Computed values

IrPtSi2 (Pmn21), +3% shear strain between [010] and [100] | PBEsol | density of states N(E) averaged over approximately E_F ± 0.2 eV: 0.130 states/eV per atom | strain energy E_s: 3.538 meV atom⁻¹ | τ_shear: 2.601 GPa
AgAl (P-6m2), ε_biax = +1.6% in the (0001) plane | SCAN | density of states N(E) averaged over approximately E_F ± 0.2 eV: 0.254 states/eV per atom | mean magnitude of the group velocity on the Fermi surface: 9.676 10⁵ m/s | strain energy E_s: 4.123 meV atom⁻¹ | average of the two in-plane principal stresses (tension taken as positive): 2.743 GPa
CsCl-type MgSc, under uniaxial strain of +2% in the [110] direction | r2SCAN+rVV10 | density of states N(E) averaged over approximately E_F ± 0.2 eV: 1.079 states/eV per atom | mean magnitude of the group velocity on the Fermi surface: 3.497 10⁵ m/s | strain energy E_s: 2.276 meV atom⁻¹ | σ_uniaxial (tensile > 0): 1.640 GPa
titanium(III) nitride (TiN), at the lattice parameters of ZrN | LDA | density of states N(E) averaged over approximately E_F ± 0.2 eV: 0.556 states/eV per atom | mean magnitude of the group velocity on the Fermi surface: 5.682 10⁵ m/s
manganese diboride (MnB2) (P6/mmm), ε_biax = -3.6% in the (11-20) plane | PBE (remark: not the ground state) | density of states N(E) averaged over approximately E_F ± 0.2 eV: 0.305 states/eV per atom | mean magnitude of the group velocity on the Fermi surface: 5.108 10⁵ m/s | DOS spin polarization near E_F: -1.86 % | highest spin moment of any atom: 1.566 μB | strain energy E_s: 36.55 meV atom⁻¹ | average of the two in-plane principal stresses (tension taken as positive): -23.39 GPa; vs measured: unstrained MnB2 (P6/mmm): ordered moment = 2.6 μB (for Mn, 77 K)
La2RuAlO6 (P4/mmm), at 4 GPa | PBE | density of states N(E) averaged over approximately E_F ± 0.2 eV: 0.276 states/eV per atom
CoPt2NiSi4 (Pm), +1.5% biaxial strain in the (001) plane | LDA | density of states N(E) averaged over approximately E_F ± 0.2 eV: 0.309 states/eV per atom
ReMoO6, two-dimensional structure | PBE (remark: doubtful) | density of states N(E) averaged over approximately E_F ± 0.2 eV: 0.208 states/eV per atom